DFT results

r²SCAN gives AgPtScO4 (space group Imma) a shortest Pt–O bond length of 2.05 Å, a shortest Sc–O bond length of 2.11 Å and a shortest Ag–O bond length of 2.24 Å. r2SCAN+rVV10 predicts that HfI4 (space group C2/c) has a shortest Hf–I bond length of 2.70 Å. r²SCAN predicts that SrTa2Ir2 (space group I4/mmm) has a shortest Ta–Ir bond length of 2.58 Å and a shortest Sr–Ir bond length of 3.44 Å. r²SCAN predicts that Sc2NbRh5 (space group Pbam) has a shortest Nb–Rh bond length of 2.57 Å and a shortest Sc–Rh bond length of 2.66 Å. r²SCAN gives Ti5Sb3P (space group P63/mcm) a shortest Ti–P bond length of 2.47 Å, a minimum Ti–Ti interatomic distance of 2.79 Å and a shortest Ti–Sb bond length of 2.83 Å. r²SCAN gives MnCo2 (space group P-3m1) a minimum Co–Co interatomic distance of 2.43 Å and a shortest Mn–Co bond length of 2.49 Å. r²SCAN gives Nd3Tb(PO4)4 (space group Cm) a shortest P–O bond length of 1.54 Å, a shortest Tb–O bond length of 2.35 Å and a shortest Nd–O bond length of 2.39 Å. r²SCAN predicts that CaPu(BO3)2 (space group R-3) has a shortest B–O bond length of 1.38 Å, a shortest Pu–O bond length of 2.25 Å and a shortest Ca–O bond length of 2.37 Å. r2SCAN+rVV10 predicts that Pu2OBr8 (space group Immm) has a shortest Pu–O bond length of 2.02 Å and a shortest Pu–Br bond length of 2.63 Å. r²SCAN predicts that MgAu2Ge (space group P21/m) has a shortest Au–Ge bond length of 2.61 Å and a shortest Mg–Au bond length of 2.89 Å. r²SCAN predicts that ZrTa3Co2 (space group Fmm2) has a minimum Co–Co interatomic distance of 2.54 Å, a shortest Ta–Co bond length of 2.59 Å and a shortest Zr–Co bond length of 2.66 Å. r²SCAN gives Hf5Sb (space group C2/m) a minimum Hf–Hf interatomic distance of 3.03 Å and a shortest Hf–Sb bond length of 3.10 Å. r2SCAN+rVV10 gives K2NaIrBr6 (space group R-3) a shortest Ir–Br bond length of 2.50 Å, a shortest Na–Br bond length of 2.88 Å and a shortest K–Br bond length of 3.25 Å. r2SCAN+rVV10 predicts that Fr2ReCl6 (space group Fm-3m) has a shortest Re–Cl bond length of 2.37 Å and a shortest Fr–Cl bond length of 3.66 Å. r²SCAN gives HoRhGe (space group Pnma) a shortest Rh–Ge bond length of 2.53 Å and a shortest Ho–Rh bond length of 2.98 Å. r2SCAN+U gives ZnInMoO4 (space group Imma) a shortest Zn–O bond length of 2.00 Å, a shortest Mo–O bond length of 2.14 Å and a shortest In–O bond length of 2.17 Å. r²SCAN gives Cs2RbFe(CN)6 (space group P21/c) a shortest C–N bond length of 1.17 Å, a shortest Fe–C bond length of 1.91 Å, a shortest Rb–N bond length of 2.95 Å and a shortest Cs–N bond length of 3.22 Å. r²SCAN predicts that Fe8Ni (space group I4/mmm) has a minimum Fe–Fe interatomic distance of 2.47 Å and a shortest Fe–Ni bond length of 2.47 Å. r²SCAN gives YZn12 (space group I4/mmm) a minimum Zn–Zn interatomic distance of 2.55 Å and a shortest Y–Zn bond length of 3.11 Å. r²SCAN gives HfNiIr2 (space group P4/mmm) a shortest Hf–Ir bond length of 2.72 Å and a shortest Ni–Ir bond length of 2.72 Å. r²SCAN gives BaSr2Pd2 (space group P4/mbm) a minimum Pd–Pd interatomic distance of 2.80 Å, a shortest Sr–Pd bond length of 3.27 Å and a shortest Ba–Pd bond length of 3.30 Å. r²SCAN gives Rb2Ni3NpS6 (space group Fmmm) a shortest Ni–S bond length of 2.20 Å, a shortest Np–S bond length of 2.71 Å and a shortest Rb–S bond length of 3.32 Å. r2SCAN+rVV10 gives Co2PtTe6 (space group P-31m) a shortest Co–Te bond length of 2.55 Å and a shortest Pt–Te bond length of 2.68 Å. r²SCAN gives ScHfZr4 (space group Immm) a minimum Zr–Zr interatomic distance of 2.88 Å and a shortest Sc–Hf bond length of 3.15 Å.